Simulation summary

Mn2S6Ti [P-3m1], neutral titanium antisite on the manganese site (TiMn), calculated in a cell of 36 atoms / LDA (remark: doubtful: the moment doesn't fit the electron count, so bands are partly filled on this k-mesh) / net spin magnetic moment per cell: 20.69 μ_B / largest on-site spin moment: 3.228 μ_B
RbBrCl2 [P63/mmc], neutral Br vacancy, 32-atom cell / PBEsol / net spin magnetic moment per cell: 0.952 μ_B / largest on-site spin moment: 0.159 μ_B
SeS [P212121], Sb substituting for S (site 2 of 2), 1 in 16 / r2SCAN-L / net spin magnetic moment per cell: 1 μ_B / largest on-site spin moment: 0.278 μ_B
Mg4O8SiSn [P3m1], neutral magnesium vacancy (VMg) (site 2 of 2), calculated in a cell of 42 atoms / AM05 / net spin magnetic moment per cell: 2 μ_B / largest on-site spin moment: 0.381 μ_B
AlGa2InSb4 [P-4m2], neutral gallium vacancy (VGa), calculated in a cell of 32 atoms / PBEsol (remark: doubtful) / net spin magnetic moment per cell: 0.182 μ_B / largest on-site spin moment: 0.012 μ_B
Al2Se4Sr [Cccm], germanium-on-aluminum substitution (GeAl), 1 in every 16 substituted / r²SCAN / net spin magnetic moment per cell: 1 μ_B / largest on-site spin moment: 0.170 μ_B
Rb2Pt3S4 [Fmmm], Bi substituting for S, 1 in 16 / vdW-DF2 / net spin magnetic moment per cell: 1 μ_B / largest on-site spin moment: 0.193 μ_B
CsCrSe2 [R-3m], neutral Se vacancy, 52-atom cell / r2SCAN+rVV10 / net spin magnetic moment per cell: 41 μ_B / largest on-site spin moment: 3.487 μ_B
BiBrSe, antimony-on-selenium substitution (SbSe) in a sheet, 1 in every 12 substituted / LDA / net spin magnetic moment per cell: 1 μ_B / largest on-site spin moment: 0.315 μ_B
Al4AsGa3P6 [R3m], lead-on-gallium substitution (PbGa) (next to 4 P), 1 in every 9 substituted / PBEsol (remark: doubtful) / net spin magnetic moment per cell: 0.250 μ_B / largest on-site spin moment: 0.030 μ_B
F4Pd [I41md], gold-on-palladium substitution (AuPd), 1 in every 8 substituted / PBEsol / net spin magnetic moment per cell: 1 μ_B / largest on-site spin moment: 0.297 μ_B
Ge3Pt5Si2Ti5 [R3m], gold-on-platinum substitution (AuPt) (site 2 of 5), 6.67% Au doping / PBEsol (remark: doubtful) / net spin magnetic moment per cell: 0.995 μ_B / largest on-site spin moment: 0.166 μ_B